Calculated properties

r²SCAN run on tetragonal CuInSn (space group #129), neutral Cu on the Sn site (Cu_Sn), 24-atom host supercell finished: density of electronic states g(E) within roughly 0.4 eV on either side of the Fermi level = 0.362 states/eV per atom
HSE06 run on monoclinic Y3Pt2Ni (space group #11), neutral Pt on the Ni site (Pt_Ni), 24-atom supercell, referenced to the pure elements (remark: doubtful: it includes the strain energy of another functional's geometry) finished: defect formation enthalpy ΔHf = -1.86 eV
r²SCAN run on orthorhombic HfRhSi (001) (space group #62), d_slab = 11.1 Å finished: average nearest-neighbor distance ⟨dNN⟩ = 2.511 Å, z_max − z_min of the slab's atomic positions = 9.722 Å, minimum atomic pair distance r_min = 2.376 Å
PBEsol run on In4Ga3P6As (space group Cm), neutral P vacancy (site 3 of 6), 42-atom cell finished: average outward breathing displacement of the defect's nearest neighbours = -0.065 Å, maximum host-atom displacement = 0.598 Å
AM05 run on rhombohedral La2FeCoO6 (11-20) (space group #148), d_slab = 8.2 Å finished: vacuum work function = 4.67 eV
LDA run on tetragonal Sc2CuAl (space group #123) finished: incompressibility = 95 GPa
GAM run on monoclinic BaSr2Te2S (space group #15) finished: directionally averaged hole effective mass (harmonic mean) = 0.457 m₀, BaSr2S3–BaSr2Te3 mixing energy (C2/c endmembers as reference) = 47.92 meV per atom
HSE06 run on monoclinic Ba4GeTeI2 (space group #10), N atom occupying a Ge lattice site (N_Ge), 1 of 4 replaced finished: theoretical largest gap near EF = 0.489 eV, theoretical HOMO-LUMO gap = 0.000 eV
EAM (force field) run on monoclinic TaTi2Ni3Al18 (space group #5) finished: incompressibility = 77 GPa
r²SCAN run on Zr2PtPdCu2In2 (space group P-4m2), neutral Zr-on-Pt antisite, 32-atom cell finished: average outward breathing displacement of the defect's nearest neighbours = 0.101 Å, maximum host-atom displacement = 0.154 Å
HSE06+BSE run on trigonal RbCdSbCl6 (space group #149) finished: Eb^exc of the direct-exciton ground state = 1.046 eV, energy of the first bright exciton = 3.351 eV, refractive index at λ = 589 nm from the Bethe–Salpeter equation = 2.079
HSE06 run on orthorhombic ScZr4In (010) (space group #65), d_slab = 7.1 Å finished: theoretical electronic band gap = 0.00 eV
LDA (VWN) run on SnSeS, 2D sheet (remark: doubtful: it includes the strain energy of another functional's geometry) finished: ΔE_mix vs. isostructural 2D SnS2 and 2D SnSe2 = 5.488 meV per atom
r²SCAN run on triclinic Zn2GeSi2O8 (space group #2), neutral Si vacancy defect (Vac_Si), 26-atom host supercell finished: average outward breathing displacement of the defect's nearest neighbours = 0.233 Å, maximum host-atom displacement = 0.324 Å
HSE06 run on Y2Pt2In (space group P4/mbm) (remark: doubtful: it includes the strain energy of another functional's geometry) finished: formation energy = -1.24 eV per atom
HSE06 run on hexagonal YScB4 (space group #191), neutral C at an interstitial site (C_i), 24-atom host supercell finished: density of electronic states g(E) within roughly 0.4 eV on either side of the Fermi level = 0.223 states/eV per atom
r2SCAN+SOC run on Hf5TiN6 (space group R32), neutral Hf vacancy (site 2 of 2), 48-atom cell finished: density of electronic states g(E) within roughly 0.4 eV on either side of the Fermi level = 0.271 states/eV per atom
rev-vdW-DF2 run on trigonal SnHgS2 (11-20) (space group #164), d_slab = 9.1 Å finished: valence band maximum below the vacuum level = 5.41 eV
r2SCAN+rVV10 run on tetragonal SrAg2GaSn (space group #107), Zn atom occupying an Ag lattice site (Zn_Ag), 1 of 10 replaced finished: density of electronic states g(E) within roughly 0.4 eV on either side of the Fermi level = 0.391 states/eV per atom
r²SCAN run on hexagonal La2Pt3Sn (space group #194), Al atom occupying a Sn lattice site (Al_Sn), 1 of 6 replaced finished: lattice parameter along the a axis = 4.523 Å, unit cell dimension c = 16.34 Å, average distance from the dopant site to its 3 nearest neighbors = 2.435 Å, ΔV/V (per-atom volumes) = -0.703 %
r²SCAN run on KNbO3 (space group Amm2), Cs substituting for K, 16.7% Cs finished: theoretical largest gap near EF = 2.653 eV, theoretical HOMO-LUMO gap = 2.653 eV
SevenNet-0 (machine-learned potential) run on AlB2-type yttrium disilicide, Ca atom occupying an Y lattice site (Ca_Y), 1 of 8 replaced finished: energy of substitution = 0.60 eV
r2SCAN+D3(BJ) run on zincblende magnesium telluride, Ag atom occupying a Mg lattice site (Ag_Mg), 1 of 27 replaced finished: net spin magnetisation per cell = 1 μB, max. atomic spin moment ms = 0.119 μB
optB86b-vdW run on monoclinic BaP3 (space group #12), Sb atom occupying a P lattice site (Sb_P) (3-fold site), 1 of 24 replaced (remark: doubtful: it includes the strain energy of another functional's geometry) finished: energy of substitution = 0.76 eV
HSE06 run on CaCu4In8 (space group C2/m), neutral In vacancy (site 2 of 4), 26-atom cell, from the pure elements (remark: doubtful: it includes the strain energy of another functional's geometry) finished: defect formation enthalpy ΔHf = 0.27 eV
rVV10 run on trigonal In4Ga4S3Se5 (space group #156), neutral interstitial Ga (Ga_i), 48-atom host supercell finished: theoretical HOMO-LUMO gap = 0.000 eV, theoretical largest gap near EF = 0.226 eV
r²SCAN run on orthorhombic Y4CuSn8 (space group #25), La atom occupying an Y lattice site (La_Y) (site 2 of 4), 1 of 8 replaced finished: lattice parameter along the a axis = 4.347 Å, b-axis lattice constant = 4.418 Å, unit cell dimension c = 17.41 Å, average distance from the dopant site to its 10 nearest neighbors = 3.312 Å, ΔV/V (per-atom volumes) = 1.696 %
LDA run on triclinic ordered In0.5Al0.5Se (010) (space group #2), d_slab = 15.1 Å (remark: doubtful: it includes the strain energy of another functional's geometry) finished: E_surf = 0.28 J/m^2
r²SCAN run on orthorhombic Ir2Sn (space group #62) finished: formation energy = 0.03 eV per atom
HSE12s run on orthorhombic V6CrMo4In (space group #44) finished: density of electronic states g(E) within roughly 0.4 eV on either side of the Fermi level = 0.618 states/eV per atom
HSE06 run on tetragonal Ti4CrGa3 (100) (space group #139), d_slab = 8.5 Å finished: density of electronic states g(E) within roughly 0.2 eV on either side of the Fermi level = 0.527 states/eV per atom
r²SCAN run on rhombohedral ScIn2AlN4 (space group #160) (remark: doubtful) finished: directionally averaged hole effective mass (harmonic mean) = 0.624 m₀